Calculated properties

Ti2Ni3Pd3 [P3m1, No. 156] was studied in r2SCAN meta-GGA, where its density equals 9.30 g/cc, its cohesive energy Ec equals 4.96 eV/atom and its electronic DOS g(EF) equals 0.235 per eV per atom.
Within r²SCAN+D4, Sb3Te4 [R-3m] is found to have a density of 6.45 g/cc, an energy relative to the most stable decomposition products of 67 meV/atom and an electronic DOS g(EF) of 0.51 per eV per atom.
GeSiO4 [C2, No. 5] was studied in r2SCAN meta-GGA, where its density equals 3.50 g/cc, its energy relative to the most stable decomposition products equals 41 meV/atom and its cohesive energy Ec equals 5.70 eV/atom.
Within optB88-vdW, Ta4S [P4/nmm, No. 129] is found to have a density of 14.16 g/cc, an energy relative to the most stable decomposition products of 22 meV/atom and an electronic DOS g(EF) of 0.69 per eV per atom.
Ca3AsN [Pnma, No. 62] was studied in r2SCAN meta-GGA, where its density equals 3.26 g/cc, its energy relative to the most stable decomposition products equals -132 meV/atom and its cohesive energy Ec equals 4.08 eV/atom.
LiZr2Zn3 [P4332] was studied in r2SCAN meta-GGA, where its density equals 6.37 g/cc, its energy relative to the most stable decomposition products equals 40 meV/atom, its cohesive energy Ec equals 3.15 eV/atom and its electronic DOS g(EF) equals 0.36 per eV per atom.
copper(I) oxide [I4/mmm, No. 139] was studied in r2SCAN meta-GGA, where its density equals 6.19 g/cc, its energy relative to the most stable decomposition products equals 170 meV/atom and its cohesive energy Ec equals 3.89 eV/atom. As measured, Cu2O (Pn-3m) has a cohesive energy of 1094.4 kJ/mol (298 K). As measured, Cu2O (phase not stated) has a density of 6 g/cm³ (cubic crystals).
Mo19Si5B16 [P-4m2, No. 115] was studied in r2SCAN meta-GGA, where its density equals 8.13 g/cc, its energy relative to the most stable decomposition products equals 35 meV/atom, its cohesive energy Ec equals 6.21 eV/atom and its electronic DOS g(EF) equals 0.32 per eV per atom.
PbO [I4/mmm] was studied in r2SCAN meta-GGA, where its density equals 7.47 g/cc, its energy relative to the most stable decomposition products equals 14 meV/atom and its cohesive energy Ec equals 4.04 eV/atom. Experimentally, PbO (litharge, P4/nmm) has a density of 9.36 g/cm³. Experimentally, PbO (phase not stated) has a cohesive energy of 3.43 eV per atom (heats of formation).
Within r2SCAN meta-GGA, MgGa3SnP5 [C2221, No. 20] is found to have a density of 3.83 g/cc, an energy relative to the most stable decomposition products of 28 meV/atom and a cohesive energy Ec of 3.50 eV/atom.
LaBiO4 [P2/c, No. 13] was studied in r2SCAN meta-GGA, where its density equals 7.63 g/cc, its energy relative to the most stable decomposition products equals 17 meV/atom and its cohesive energy Ec equals 5.09 eV/atom.
RbCu2PaS4 [Cmcm, No. 63] was studied in r2SCAN meta-GGA, where its density equals 4.85 g/cc, its energy relative to the most stable decomposition products equals -82 meV/atom and its cohesive energy Ec equals 4.65 eV/atom.
VS [P1] was studied in r²SCAN+rVV10, where its density equals 4.33 g/cc, its energy relative to the most stable decomposition products equals 266 meV/atom and its cohesive energy Ec equals 5.08 eV/atom. In the lab, VS (phase not stated) shows a density of 4.89 g/cm³ (specific gravity).
ReIrAl3 [P4/mmm, No. 123] was studied in r2SCAN meta-GGA, where its density equals 10.98 g/cc, its energy relative to the most stable decomposition products equals 83 meV/atom, its cohesive energy Ec equals 5.65 eV/atom and its electronic DOS g(EF) equals 0.37 per eV per atom.
NaAu4In2 [I4/mmm] was studied in r2SCAN meta-GGA, where its density equals 12.08 g/cc, its cohesive energy Ec equals 3.06 eV/atom and its electronic DOS g(EF) equals 0.308 per eV per atom.
Within r2SCAN meta-GGA, Na4Bi3TaO12 [R-3, No. 148] is found to have a density of 6.48 g/cc, an energy relative to the most stable decomposition products of 26 meV/atom and a cohesive energy Ec of 4.32 eV/atom.
In2TeO5 [Pnma, No. 62] was studied in r2SCAN meta-GGA, where its density equals 7.07 g/cc, its energy relative to the most stable decomposition products equals 101 meV/atom and its cohesive energy Ec equals 4.14 eV/atom.
CuMg6Ni11O18 [P1, No. 1] was studied in r²SCAN+U, where its density equals 5.73 g/cc and its energy relative to the most stable decomposition products equals 15 meV/atom.
Within r²SCAN+U, anatase hafnia [I41/amd, No. 141] (NSP calculation) is found to have a density of 8.32 g/cc. In the lab, HfO2 (phase not stated) shows a density of 10.108 g/cm³ (X-ray diffraction).
FeCo3Ga4 [P4/mmm] was studied in r2SCAN meta-GGA, where its density equals 8.88 g/cc, its energy relative to the most stable decomposition products equals 81 meV/atom, its cohesive energy Ec equals 3.91 eV/atom and its electronic DOS g(EF) equals 0.24 per eV per atom.
Ge4Se7F2 [C2, No. 5] was studied in r²SCAN+rVV10, where its density equals 4.31 g/cc, its energy relative to the most stable decomposition products equals 35 meV/atom and its cohesive energy Ec equals 3.54 eV/atom.
Li2Ca2Sn2Te5 [P-3m1, No. 164] was studied in r2SCAN meta-GGA, where its density equals 4.84 g/cc, its energy relative to the most stable decomposition products equals 41 meV/atom and its cohesive energy Ec equals 3.37 eV/atom.
Na6TlTe2 [P3m1, No. 156] was studied in r²SCAN+rVV10, where its density equals 3.56 g/cc, its energy relative to the most stable decomposition products equals 61 meV/atom and its cohesive energy Ec equals 2.29 eV/atom.
nickel aluminate [P1, No. 1] was studied in r²SCAN+U, where its density equals 4.49 g/cc and its energy relative to the most stable decomposition products equals 27 meV/atom. When NiAl2O4 (Fd-3m) is measured, the density is 4.45 g/cm³ (293 K).
Within r2SCAN meta-GGA, LiCdAlP2 [I212121, No. 24] is found to have a density of 3.57 g/cc, an energy relative to the most stable decomposition products of 42 meV/atom and a cohesive energy Ec of 3.20 eV/atom.
Within r²SCAN+rVV10, zinc tellurite [Pnma, No. 62] is found to have a density of 6.66 g/cc, an energy relative to the most stable decomposition products of 43 meV/atom and a cohesive energy Ec of 3.88 eV/atom. Experimentally, ZnTeO3 (Pbca) has a density of 5.31 g/cm³ (experimental, not X-ray density).
Ag2HgSiS4 [I-42m, No. 121] was studied in r2SCAN meta-GGA, where its density equals 5.31 g/cc, its energy relative to the most stable decomposition products equals 11 meV/atom and its cohesive energy Ec equals 3.24 eV/atom.
W5Ni6Pd7 [Pmmm, No. 47] was studied in r2SCAN meta-GGA, where its density equals 13.75 g/cc, its energy relative to the most stable decomposition products equals 52 meV/atom, its cohesive energy Ec equals 5.38 eV/atom and its electronic DOS g(EF) equals 0.54 per eV per atom.
Cu5S3 [C2/m, No. 12] was studied in DFT (PBEsol), where its density equals 5.58 g/cc, its energy relative to the most stable decomposition products equals 47 meV/atom and its electronic DOS g(EF) equals 0.40 per eV per atom.
SrLaMnAlO6 [F-43m] was studied in r²SCAN+rVV10, where its density equals 6.21 g/cc, its energy relative to the most stable decomposition products equals 0 meV/atom and its cohesive energy Ec equals 6.25 eV/atom.
Within r²SCAN+rVV10, Pt4Br5F11 [P1] is found to have a density of 6.53 g/cc, an energy relative to the most stable decomposition products of 21 meV/atom and a cohesive energy Ec of 3.16 eV/atom.
Within r2SCAN meta-GGA, InTi4N3 [P63/mmc, No. 194] is found to have a density of 6.12 g/cc, an energy relative to the most stable decomposition products of -14 meV/atom, a cohesive energy Ec of 6.03 eV/atom and an electronic DOS g(EF) of 0.23 per eV per atom.